HgSn₃SbP in P2₁/m, (010) facet, film thickness 7.9 Å by PBEsol → average nearest-neighbor distance ⟨d_NN⟩ 2.724 Å, height difference between the highest and lowest nuclei in the film 6.492 Å, smallest interatomic separation 2.569 Å
La₆CSb₂ in Fm3̄m, (111) facet, film thickness 17.3 Å by r2SCAN → average nearest-neighbor distance ⟨d_NN⟩ 2.749 Å, height difference between the highest and lowest nuclei in the film 14.67 Å, smallest interatomic separation 2.468 Å
rock-salt GaTe in Fm3̄m, (001) facet, film thickness 14.5 Å by r2SCAN → average nearest-neighbor distance ⟨d_NN⟩ 2.882 Å, height difference between the highest and lowest nuclei in the film 12.43 Å, smallest interatomic separation 2.794 Å
PdNiF6 in R-3, (11-20) surface, 7.4 Å film by HSE06 → average nearest-neighbor distance ⟨d_NN⟩ 1.908 Å, height difference between the highest and lowest nuclei in the film 7.413 Å, smallest interatomic separation 1.852 Å
CuZn₂Al intermetallic, (100) surface slab, ~9 Å thick, indexed on the ordered crystal's axes, outermost Al replaced by Ga by PBEsol → average nearest-neighbor distance ⟨d_NN⟩ 2.587 Å, thickness d from the bottommost to the topmost atom 6.844 Å, nearest-neighbour distance from a substitution site to the rest of the slab 2.635 Å
Ti4TaFe5 in P4/mmm, (110) surface, 6.2 Å film by PBEsol → average nearest-neighbor distance ⟨d_NN⟩ 2.486 Å, height difference between the highest and lowest nuclei in the film 4.349 Å, smallest interatomic separation 2.417 Å
MnCu3Al6 in P3m1, (11-20) surface, 6.1 Å film by r2SCAN → average nearest-neighbor distance ⟨d_NN⟩ 2.473 Å, height difference between the highest and lowest nuclei in the film 4.534 Å, smallest interatomic separation 2.432 Å
Pt₅Cu intermetallic in C2/m, (110) facet, film thickness 10.7 Å by r2SCAN → average nearest-neighbor distance ⟨d_NN⟩ 2.635 Å, height difference between the highest and lowest nuclei in the film 9.521 Å, smallest interatomic separation 2.595 Å
TiMo₂Al₂ intermetallic, (100) surface slab, ~10 Å thick, indexed on the ordered crystal's axes, outermost Al replaced by Pt by PBEsol → average nearest-neighbor distance ⟨d_NN⟩ 2.543 Å, thickness d from the bottommost to the topmost atom 8.591 Å, nearest-neighbour distance from a substitution site to the rest of the slab 2.564 Å
lanthanum silver tin germanide (LaAg₂SnGe) in I4mm, (100) facet, film thickness 4.4 Å by r2SCAN → average nearest-neighbor distance ⟨d_NN⟩ 2.743 Å, height difference between the highest and lowest nuclei in the film 3.397 Å, smallest interatomic separation 2.586 Å
barium tantalum rhodium oxide (BaTaRhO₆) in P312, (112̄0) facet, film thickness 10.5 Å by r2SCAN → average nearest-neighbor distance ⟨d_NN⟩ 1.956 Å, height difference between the highest and lowest nuclei in the film 10.40 Å, smallest interatomic separation 1.698 Å
Bi₃SbTe₂ in C2/c, (010) facet, film thickness 7.0 Å by PBEsol → average nearest-neighbor distance ⟨d_NN⟩ 3.046 Å, height difference between the highest and lowest nuclei in the film 4.557 Å, smallest interatomic separation 2.988 Å
CoNi₂Zn intermetallic in R3̄m, (112̄0) facet, film thickness 5.0 Å by PBEsol → average nearest-neighbor distance ⟨d_NN⟩ 2.378 Å, height difference between the highest and lowest nuclei in the film 4.139 Å, smallest interatomic separation 2.308 Å
La₆IrSn₂ intermetallic in P6̄2m, (101̄0) facet, film thickness 7.3 Å by r2SCAN → average nearest-neighbor distance ⟨d_NN⟩ 3.062 Å, height difference between the highest and lowest nuclei in the film 6.117 Å, smallest interatomic separation 2.943 Å
Hf₅MnRh₄ intermetallic in P4/mmm, (101) facet, film thickness 9.4 Å by r2SCAN → average nearest-neighbor distance ⟨d_NN⟩ 2.638 Å, height difference between the highest and lowest nuclei in the film 8.561 Å, smallest interatomic separation 2.459 Å
Ta₂Cr intermetallic in I4/mmm, (001) facet, film thickness 4.8 Å by r2SCAN → average nearest-neighbor distance ⟨d_NN⟩ 2.598 Å, height difference between the highest and lowest nuclei in the film 2.738 Å, smallest interatomic separation 2.598 Å